{"compound": "Ge1 O4 Zr1", "space_group": "C2/c", "system": "substitutional In impurity at the Ge site, 1 in 4", "method": "r²SCAN", "ΔE_sub [eV]": 2.87}
{"compound": "HgZnSn2Sb4", "space_group": "I-4", "method": "WC", "ΔE_f [eV atom⁻¹]": 0.04}
{"compound": "lithium niobite (LiNbO₂)", "method": "TM", "computed largest E_g near the Fermi energy [eV]": 2.005, "computed occupied-unoccupied gap [eV]": 1.715}
{"compound": "Co2 Cu4 Ni1 Pt1", "space_group": "P3m1", "system": "(112̄0) surface plane, 3.8 Å film", "method": "HSE06", "WF [eV]": 4.27}
{"compound": "H2 Sr2 Te1", "space_group": "I4/mmm", "system": "(100) surface plane, 10.3 Å film", "method": "PBEsol", "surface energy σ [J/m²]": 0.98}
{"compound": "F1 K1", "space_group": "Pm3̄m", "system": "(110) surface plane, 6.7 Å film", "method": "LAK", "IP [eV]": 5.84, "observed": "F1 K1 (Fm-3m): ionisation energy = 10.44 eV (photoelectric threshold)"}
{"compound": "In5 Ir1 Zr1", "space_group": "P4/mmm", "system": "substitutional Y impurity at the Zr site, 1 in 4", "method": "MACE-MPA-0 (machine-learned potential)", "ΔE_sub [eV]": -0.92}
{"compound": "Ga5PAs4", "space_group": "Imm2", "method": "PBEsol", "bulk modulus K [GPa]": 72}
{"compound": "ordered InSe₀.₇₅S₀.₂₅", "space_group": "P1", "method": "rev-vdW-DF2", "conduction-band effective mass [m_0]": 0.23}
{"compound": "Hf2 Pt1 S3 Se3", "system": "neutral missing S atom (site 2 of 3) in a sheet, 27-atom cell, from the pure elements", "method": "PET-MAD-S 1.6 (machine-learned potential)", "formation energy E_f [eV]": 2.00}
{"compound": "GeBi2Te4", "space_group": "R-3m", "system": "In substituting for Bi, 1 in 8", "method": "HSE06", "computed largest E_g near the Fermi energy [eV]": 0.888, "computed occupied-unoccupied gap [eV]": 0.888, "observed": "undoped GeBi2Te4 (R-3m): band gap = 0.2 eV (0 K)"}
{"compound": "Cd6 S1 Se4 Te1", "space_group": "C2", "system": "(100) surface plane, 6.5 Å film", "method": "HSE06", "computed E_g (direct) [eV]": 2.311}
{"compound": "O7 Sr2 V2", "space_group": "P1̄", "system": "neutral Sr self-interstitial, 44-atom cell", "method": "r²SCAN", "total spin moment m_s of the cell [μB]": 2, "maximum spin magnetic moment on a single atom [μB]": 0.750}
{"compound": "Y2IrSi", "space_group": "Amm2", "system": "(010) surface, 10.3 Å film", "method": "HSE12", "computed band gap E_g [eV]": 0.00}
{"compound": "CsAu2F7", "space_group": "C2/c", "system": "(001) surface, 9.4 Å film", "method": "r²SCAN", "IP [eV]": 8.14}
{"compound": "Ir1 Ru7 Si8", "space_group": "Fmmm", "system": "neutral Ir on the Si site (next to 8 Ru), 32-atom cell", "method": "r2SCAN+SOC", "remark": "doubtful", "mean density of states in a window of roughly ±0.4 eV centred on E_F [states/eV per atom]": 0.398}